First-principles data

Cs2W2O7 in P21/c, No. 14 by r²SCAN -> static dielectric constant ε_0 12.3
BaHgO2 in R-3m, No. 166 by G0W0@r2SCAN (with r2SCAN's spin-orbit coupling added) -> computed minimum direct band gap (G0W0+SOC) 4.56 eV, computed minimum direct gap minus fundamental gap from G0W0 with spin-orbit coupling 0.00 eV
YMgAl in P-62m, No. 189, pair: Al Mg by PET-MAD, in a cluster expansion on structures that the potential relaxed and DFT didn't -> disordering temperature from a cluster expansion fitted to a machine-learning potential 2178 K, cluster-expansion antisite content at 1000 K based on a machine-learning force field 4.7 %, ordering energy from an MLIP-based cluster expansion 102 meV/atom
PbY2I2 in P-3m1 by r2SCAN+rVV10 -> electron effective mass for density of states calculations 1.09 m0, smallest principal value of the conduction-band effective mass tensor 0.26 m0, effective electron mass m_n* in the direction of largest mass 0.95 m0, interband spacing to the next-higher band at the electron band edge 1.88 eV, density of states effective mass of holes m_dh 1.67 m0, m_h* along the lightest direction 0.54 m0
InPo in Fm-3m, No. 225 by r²SCAN -> magnetic moment per atom 0.00 μB/atom
BiO(IO3) in Pca21 by r2SCAN+D4 -> crystallographic density D_x 7.47 g/cm³, E_compound − E_competing phases -41 meV/atom
Li4BeN2 in R-3m, No. 166 by r2SCAN+rVV10 -> crystallographic density D_x 1.67 g/cm³, E_compound − E_competing phases -15 meV/atom, cohesive energy (E_coh) 3.57 eV/atom
CaYTc4 in F-43m, No. 216 by PBE -> magnetic moment per atom 0.00 μB/atom
MgSnP2 in P-4m2, No. 115 by r²SCAN (remark: without LO-TO splitting) -> highest phonon wavenumber at q = 0 (without LO–TO splitting) 358 cm⁻¹
YAg2ScF12 in P-1 by r2SCAN+rVV10 -> formation energy from the elements -2.75 eV/atom
Nb4TcSb in P3m1, No. 156 by anisotropic Eliashberg theory in r2SCAN -> Tc within anisotropic Migdal-Eliashberg theory at the r2SCAN level 2.2 K
B11 TiAg in P4/nmm, No. 129 by r²SCAN -> plasma energy ħω_p (r2SCAN) 4.41 eV, electrical resistivity of a square nanowire 8 nm wide at 300 K (r2SCAN) 17.5 micro-ohm cm, phonon contribution to the resistivity at 77 K (Ziman formula, r2SCAN meta-GGA) 1.64 micro-ohm cm, phonon-limited (1/ρ)(dρ/dT) at T = 300 K from r2SCAN 0.36 % per K, τ_Drude (300 K, r2SCAN) 24.2 fs, ρ_max/ρ_min over crystal directions 1.81
TiWC2 in P63/mmc by r²SCAN -> magnetic moment per atom 0.00 μB/atom
YZnAsO in P4/nmm, No. 129, temperature: 300 by PBEsol -> phonon thermal conductivity κ_ph in the best heat-conducting direction at 300 K (Boltzmann transport, PBEsol functional) 5.92 W m⁻¹ K⁻¹, PBEsol lattice thermal conductivity along the least conductive direction at 300 K 2.85 W m⁻¹ K⁻¹, anisotropy factor of κ_lat at T = 300 K (maximum/minimum, PBEsol functional) 2.1, average κ_L at 300 K without isotope scattering (PBEsol, phonon BTE) 4.92 W m⁻¹ K⁻¹, mean relative phonon linewidth at 300 K (BTE, PBEsol) 2.5 %, relative contribution of phonon coherences to the lattice thermal conductivity at 300 K (BTE, PBEsol) 3 %
Cd3Te2I2 in P-4m2, No. 115 by r2SCAN+rVV10 -> maximum eigenvalue of the hole effective-mass tensor 1.64 m0, energy separation between the highest and second-highest valence bands at the VBM k-point 0.00 eV, smallest splitting between the lowest and next conduction bands near the conduction band minimum 1.45 eV, minimum energy spacing between the highest and second-highest valence bands near the band edge 0.00 eV, average in-plane electron effective mass 0.17 m0
NbRh2B2 in Cc, No. 9 by r2SCAN, from the Fermi surface -> mean plasma frequency 2.07 eV